Compound & Symmetry & Method & Result \\
\hline
LaBiO2S & P3m1 & DFT-r2SCAN & La 5d orbital occupancy per atom 1.3; normalized first moment of the occupied La 5d projected density of states about the VBM -2.53 eV; La 4f orbital occupancy per atom 0.2; normalized first moment of the occupied La 4f projected density of states about the VBM -1.59 eV; Bi 6s orbital occupancy per atom 1.9; normalized first moment of the occupied Bi 6s projected density of states about the VBM -8.50 eV \\
Pt2 Zn2 Zr1 & P2$_{1}$/m & DFT-r2SCAN & average net Bader charge per Zr atom 1.79 e; average net Bader charge per Pt atom -1.18 e; average net Bader charge per Zn atom 0.28 e \\
F4 Sn1 & P2$_{1}$/c & DFT-r2SCAN & E$_{g}$ (r2SCAN, no SOC) 4.46 eV \\
Ga2 Ge1 Ni5 & I4/mmm & DFT-r2SCAN & hyperbolic spectral bandwidth Δ(ħω) 0.00 eV; absorptive part ε$_{2}$ of the interband dielectric function averaged from 800 to 2500 nm 53 \\
TiPdAgIn & F-43m & DFT-r2SCAN & unscreened intraband plasma energy 3.28 eV; ħω of the lowest plasmon 11.99 eV; total solar absorptance of an opaque surface 49 %; VLT (10 nm film) 30 %; absorptive part ε$_{2}$ of the interband dielectric function averaged from 800 to 2500 nm 31 \\
C1 Fe2 Ge1 Sc1 & Cmcm & DFT-r2SCAN & zz component of the Sc electric-field-gradient tensor in its principal axis system 2.73 ×10²¹ V/m²; EFG asymmetry (Sc) 0.08; abs(C$_{Q}$) for Sc 14.5 MHz; max. NQR freq. (Sc) 3.11 MHz; zz component of the Fe electric-field-gradient tensor in its principal axis system 3.18 ×10²¹ V/m²; EFG asymmetry (Fe) 0.99 \\
Ta$_{2}$AlC MAX phase & - & DFT-r2SCAN & average net Bader charge per Ta atom 1.03 e; average net Bader charge per Al atom -0.09 e; average net Bader charge per C atom -1.97 e \\
Hf2 N4 Nb1 Sc1 & P2/m & DFT-r2SCAN & E$_{f}$ -1.82 eV/atom \\
O4 Se1 V1 & P2$_{1}$/c & r²SCAN+U & hole effective density of states (Nv) at 300 K 3.6e+20 per cm³; spacing between the uppermost valence band and the next one of like spin 0.00 eV; magnitude of the VBM offset between spin channels 1.05 eV \\
Ni1 Ru2 Sc4 Zn1 & R$\bar{3}$m & DFT-r2SCAN & Sc 3d orbital occupancy per atom 1.9; Sc 3d-band center vs. E$_{F}$ (occupied states) -2.02 eV; Ni 3d orbital occupancy per atom 8.9; Ni 3d-band center vs. E$_{F}$ (occupied states) -2.03 eV; Ru 4d orbital occupancy per atom 7.6; Ru 4d-band center vs. E$_{F}$ (occupied states) -2.09 eV \\
Pd4Al3Si & R3 & DFT-r2SCAN & imaginary part of the interband dielectric function at 0.5 eV 13; imaginary part of the interband dielectric function at 0.75 eV 8.5; imaginary part of the interband dielectric function at 1 eV 17; imaginary part of the interband dielectric function at 1.25 eV 27; imaginary part of the interband dielectric function at 1.5 eV 24; imaginary part of the interband dielectric function at 2 eV 21 \\
Bi2 F8 K1 Li1 & P$\bar{1}$ & DFT-r2SCAN & zz component of the K electric-field-gradient tensor in its principal axis system 1.11 ×10²¹ V/m²; EFG asymmetry (K) 0.73; abs(C$_{Q}$) for K 1.62 MHz; max. NQR freq. (K) 0.881 MHz; zz component of the Li electric-field-gradient tensor in its principal axis system -0.33 ×10²¹ V/m²; EFG asymmetry (Li) 0.18 \\
rhombohedral YOCl & - & r²SCAN + spin-orbit coupling & VB spin splitting 0.00 meV; linear-in-k valence-band spin-splitting parameter 0.00 eV Å; conduction-band spin splitting 0.00 meV; spin-splitting coefficient α for conduction electrons 0.00 eV Å \\
Mo2 O12 P3 & P1 & r²SCAN+U & T$_{C}$ 55 K; T$_{ord}$ (mean field) 74 K; asymptotic Curie temperature 62 K; energy span of the magnon dispersion 52 meV; quadratic spin-wave dispersion coefficient 115 meV Å²; micromagnetic exchange stiffness 0.58 pJ/m \\
Co1 Fe2 Se4 & C2/m & DFT-r2SCAN & V/N 19.7 A^3/atom \\
Ca1 O6 P2 Tl2 & R$\bar{3}$m & DFT-r2SCAN & zz component of the Tl electric-field-gradient tensor in its principal axis system 8.29 ×10²¹ V/m²; EFG asymmetry (Tl) 0.00; zz component of the Ca electric-field-gradient tensor in its principal axis system 1.13 ×10²¹ V/m²; EFG asymmetry (Ca) 0.00; abs(C$_{Q}$) for Ca 1.12 MHz; max. NQR freq. (Ca) 0.240 MHz \\